DFT results

Formula, Space group, System, Theory, Remark, Result
trigonal Al1 Ga2 In3 N6, "P31m, #157", -, GFN1-xTB (tight binding), -, isotropic shear modulus μ (Hill approximation) 36.43 GPa; E_Hill 95.67 GPa; maximum zone-centre vibrational frequency of the computational cell 493.8 cm-1; polycrystalline Poisson's ratio ν (Hill average) 0.313; Vickers hardness (empirical model) 5.500 GPa; polycrystalline P-wave velocity 4.928 km/s
BaTiO3, Amm2, "neutral O vacancy (site 1 of 2), under -2.4% of biaxial strain in the (001) plane, 30-atom cell", GGA-PBE, "doubtful: the moment doesn't fit the electron count, so bands are partly filled on this k-mesh", total spin magnetic moment of the cell 1.251 μB; largest single-site spin moment (m_max) 0.264 μB
MgSnN2, P-6m2, "(11-20) surface, 5.6 Å film", GGA-PBE, doubtful, electron work function 4.75 eV
trigonal Ge3 Si1 Sn2(11-20), "P3m1, #156", H-terminated 4.2 Å slab, GGA-PBE, -, excess energy per unit surface area vs. the bulk and free H₂ molecules 0.288 J/m2